r²SCAN gives Pt2Mo-type VNi2 (Immm, No. 71) a worst-axis ρ0λ of 19.9 ×10⁻¹⁶ Ω m².
r²SCAN gives Sr2Pd3Si2 (C2/m, No. 12) a C11 of 117 GPa, a C12 of 44.9 GPa, a C13 of 35.0 GPa, a C22 of 128 GPa, a C23 of 46.0 GPa and a C33 of 135 GPa.
r²SCAN predicts that Ti3B2 (P4/mbm, No. 127) has a Ti 3d electron count per atom (filled states) of 2.8, a mean energy of the filled titanium 3d states measured from the Fermi level of -1.58 eV, a B 2p electron count per atom (filled states) of 2.7 and a mean energy of the filled boron 2p states measured from the Fermi level of -2.82 eV.
r2SCAN+rVV10 gives K2Ge3Cl8 (C2/m, No. 12) an effective mass of electrons of 0.72 m0.
r²SCAN predicts that Y2Pd2B2CN (P4mm, No. 99) has a shear modulus μ of 86.2 GPa, an elastic modulus of 221 GPa, a Poisson's ratio σ of 0.28, a calculated density of 6.86 g cm⁻³, a bulk modulus B of 168 GPa and a universal anisotropy index A^U of 0.31.
r2SCAN + spin-orbit coupling predicts that Fr3Rb2Br5 (C2/m) has a valence-band spin splitting Δv of 0.00 meV, a spin-splitting parameter α of the valence band of 0.00 eV Å, a conduction-band spin splitting of 0.00 meV and a spin-splitting strength α in the conduction band of 0.00 eV Å.
r²SCAN predicts that RbSO4F (P-1) has a DOS effective mass md* of the conduction band of 12 m0, an effective density of states in the conduction band at 300 K of 1.1e+21 cm^-3, a splitting between the lowest and second-lowest conduction bands of 0.00 eV, an effective mass (holes) of 15 m0, a density-of-states mass md* for holes of 17 m0 and a 300 K effective density of valence-band states NV of 1.7e+21 cm^-3.
r²SCAN gives CrMnPt6 (P4/mmm) a calculated density of 17.8 g cm⁻³.
r²SCAN gives Sr6Pd2Zn (P-31m, No. 162) a position of the reflectivity dip of 400 nm and a reflectance at the local minimum of the reflection spectrum of 30 %.
r²SCAN gives Y2MnC2 (C2/m, No. 12) a largest sphere-integrated spin magnetic moment of 2.35 μB.
r²SCAN predicts that La3Cu2Ag4 (C2/m, No. 12) has a volume-normalized absorption cross section of a small nanosphere in water (400–700 nm) of 33 μm²/μm³ and a volume-normalized absorption cross section of a small nanosphere in water (700–1350 nm) of 3.3 μm²/μm³.
r²SCAN gives Hf2ZrNi4Bi4 (I-42m, No. 121) a bulk-to-shear modulus ratio of 1.79, a longitudinal elastic wave velocity (vl) of 4.14 km/s, a sound velocity vT (shear mode) of 2.34 km/s, a mean acoustic wave velocity of 2.61 km/s, a Debye temperature of 280 K and a minimum lattice thermal conductivity of 0.64 W m⁻¹ K⁻¹.
r²SCAN predicts that Mg2TiFeRh4 (P4/mmm) has a N(EF) of 0.20 per eV per atom.
r2SCAN+U predicts that SrVO3 (P4/mbm, No. 127) has a bulk-to-shear modulus ratio of 1.63, a longitudinal elastic wave velocity (vl) of 7.76 km/s, a sound velocity vT (shear mode) of 4.51 km/s, a mean acoustic wave velocity of 5.00 km/s, a Debye temperature of 660 K and a minimum lattice thermal conductivity of 1.8 W m⁻¹ K⁻¹.
r²SCAN gives Zr (P63/mmc, No. 194) an optical reflectivity R at 450 nm of 57 %, an optical reflectivity R at 550 nm of 57 %, an optical reflectivity R at 633 nm of 57 % and an optical reflectivity R at 650 nm of 57 %.
r2SCAN+rVV10 gives RaAtBr (Pnma, No. 62) a formation energy per atom of -2.20 eV per atom.